Within MEAM (force field), B2 PdCu (Pm-3m, No. 221) (+2.4% biaxial strain in the (001) plane) is found to have a strain-induced change in total energy of 2.361 meV/atom and a mean biaxial stress (tension positive) of 1.433 GPa.

Within MS2, antifluorite lithium selenide (-1% biaxial strain in the (111) plane) is found to have a strain-induced change in total energy of 0.864 meV/atom and a mean biaxial stress (tension positive) of -0.925 GPa.

Within GGA-PBEsol, Al2PSb (P-4m2) (+2.4% uniaxial strain along [110]) is found to have a strain-induced change in total energy of 2.958 meV/atom and a uniaxial stress σ (positive in tension) of 1.674 GPa.

θ-tantalum nitride (P-6m2, No. 187) (+0.75% uniaxial strain along [1-100]) was studied in PET-OMat-S (machine-learned potential), where its strain-induced change in total energy equals 1.088 meV/atom and its uniaxial stress σ (positive in tension) equals 4.259 GPa.

Within GGA-PBE, O3-NaRhO2 (+2% biaxial strain in the (11-20) plane) is found to have a strain-induced change in total energy of 6.301 meV/atom and a mean biaxial stress (tension positive) of 4.273 GPa.

Within GGA-PBEsol, rhombohedral barium titanate (+3% uniaxial strain along [0001]) is found to have a strain-induced change in total energy of 7.442 meV/atom and a uniaxial stress σ (positive in tension) of 6.307 GPa.

Within PET-MAD-S 1.6 (machine-learned potential), wurtzite AlN (P63mc) (-0.5% biaxial strain in the (10-10) plane) is found to have a strain-induced change in total energy of 0.647 meV/atom and a mean biaxial stress (tension positive) of -2.018 GPa.

cubic zinc selenide (+2% biaxial strain in the (001) plane, other dimensions held) was studied in MACE-MPA-0 (machine-learned potential), where its strain-induced change in total energy equals 7.017 meV/atom and its mean biaxial stress (tension positive) equals 2.251 GPa.

Within r²SCAN, cristobalite-type boron arsenate (+1.5% biaxial strain in the (001) plane) is found to have a strain-induced change in total energy of 0.720 meV/atom and a mean biaxial stress (tension positive) of 1.056 GPa.

Within GGA-PBEsol, GeSiC2 (R3m) (+1% biaxial strain in the (0001) plane) is found to have a strain-induced change in total energy of 3.324 meV/atom and a mean biaxial stress (tension positive) of 4.729 GPa.

Within EDIP (force field), 3C-silicon carbide (-1.2% uniaxial strain along [110]) is found to have a strain-induced change in total energy of 1.831 meV/atom and a uniaxial stress σ (positive in tension) of -4.739 GPa.

rock-salt SrSe (Fm-3m) (+2.25% shear strain between [001] and [110]) was studied in LDA, where its strain-induced change in total energy equals 1.000 meV/atom and its shear stress σ_s equals 0.496 GPa.

Within r2SCAN+D3(BJ), rubidium azide (P4/mmm, No. 123) (+3% biaxial strain in the (100) plane, other dimensions held) is found to have a strain-induced change in total energy of 5.807 meV/atom and a mean biaxial stress (tension positive) of 1.820 GPa.

Within rigid-ion Morse (force field), MgZnO2 (P-6m2) (-2% biaxial strain in the (0001) plane) is found to have a strain-induced change in total energy of 8.612 meV/atom and a mean biaxial stress (tension positive) of -6.620 GPa.

Within r2SCAN+rVV10, zinc-blende gallium antimonide (+3% uniaxial strain along [001]) is found to have a strain-induced change in total energy of 4.978 meV/atom and a uniaxial stress σ (positive in tension) of 1.993 GPa.

rutile tin dioxide (P42/mnm, No. 136) (+0.75% biaxial strain in the (001) plane) was studied in PET-MAD-S 1.6 (machine-learned potential), where its strain-induced change in total energy equals 1.329 meV/atom and its mean biaxial stress (tension positive) equals 2.313 GPa.

cubic BAs (F-43m) (+2.4% biaxial strain in the (111) plane, other dimensions held) was studied in PET-OMAD-S (machine-learned potential), where its strain-induced change in total energy equals 16.46 meV/atom and its mean biaxial stress (tension positive) equals 7.609 GPa.

Within vdW-DF-cx, KLiTe (potassium lithium telluride) (P4/nmm, No. 129) (+2% uniaxial strain along [001]) is found to have a strain-induced change in total energy of 0.846 meV/atom and a uniaxial stress σ (positive in tension) of 0.457 GPa.

NiSi3P4 (I-42m, No. 121) (+1% biaxial strain in the (001) plane) was studied in LDA, where its strain-induced change in total energy equals 1.809 meV/atom and its mean biaxial stress (tension positive) equals 1.835 GPa.

ScAl2N3 (scandium aluminum nitride) (I-4m2, No. 119) (-0.5% uniaxial strain along [110]) was studied in SevenNet-0 (machine-learned potential), where its strain-induced change in total energy equals 0.107 meV/atom and its uniaxial stress σ (positive in tension) equals -0.567 GPa.

Within EAM (force field), γ-TiCu (P4/nmm) (-1.2% biaxial strain in the (110) plane) is found to have a strain-induced change in total energy of 2.949 meV/atom and a mean biaxial stress (tension positive) of -2.792 GPa.

intermetallic Au5Sn (R32, No. 155) (+2.4% uniaxial strain along [0001], other dimensions held) was studied in GGA-PBEsol (remark: doubtful), where its strain-induced change in total energy equals 5.957 meV/atom.

InAl2N3 (indium aluminum nitride) (P3m1, No. 156) (-1.5% biaxial strain in the (0001) plane) was studied in PET-MAD-S 1.6 (machine-learned potential), where its strain-induced change in total energy equals 6.816 meV/atom and its mean biaxial stress (tension positive) equals -6.157 GPa.

Within MACE-MPA-0 (machine-learned potential), TiSiC2 (P3m1, No. 156) (+2% uniaxial strain along [1-100], other dimensions held) is found to have a strain-induced change in total energy of 4.096 meV/atom and a uniaxial stress σ (positive in tension) of 5.583 GPa.

SrAlGeH (P3m1) (+2% biaxial strain in the (0001) plane) was studied in GGA-PBE, where its strain-induced change in total energy equals 6.849 meV/atom, its mean biaxial stress (tension positive) equals 2.789 GPa and its harmonic average of the effective mass of holes over crystal directions equals 0.750 m0.

Within SevenNet-l3i5 (machine-learned potential), c-boron nitride (+1% biaxial strain in the (001) plane) is found to have a strain-induced change in total energy of 2.601 meV/atom and a mean biaxial stress (tension positive) of 6.961 GPa.

Within PW91, calcite CaCO3 (R-3c) (+1.6% biaxial strain in the (0001) plane, other dimensions held) is found to have a strain-induced change in total energy of 3.983 meV/atom and a mean biaxial stress (tension positive) of 3.034 GPa.

strontium nitride hydride (R-3m, No. 166) (+2.4% uniaxial strain along [11-20]) was studied in vdW-DF-cx, where its strain-induced change in total energy equals 3.381 meV/atom and its uniaxial stress σ (positive in tension) equals 2.289 GPa.

Within SevenNet-l3i5 (machine-learned potential), lithium (Fm-3m, No. 225) (+3.6% biaxial strain in the (110) plane) is found to have a strain-induced change in total energy of 3.547 meV/atom and a mean biaxial stress (tension positive) of 0.798 GPa.

Within PET-OMAD-S (machine-learned potential), alpha-tin (+1% biaxial strain in the (001) plane) is found to have a strain-induced change in total energy of 1.189 meV/atom and a mean biaxial stress (tension positive) of 0.545 GPa.

ordered In0.5Ga0.5N (P3m1, No. 156) (-3% biaxial strain in the (0001) plane, other dimensions held) was studied in GGA-PBEsol, where its strain-induced change in total energy equals 30.47 meV/atom and its mean biaxial stress (tension positive) equals -12.27 GPa.

antifluorite Na2Se (Fm-3m) (+1% biaxial strain in the (110) plane) was studied in LDA, where its strain-induced change in total energy equals 0.878 meV/atom and its mean biaxial stress (tension positive) equals 0.555 GPa.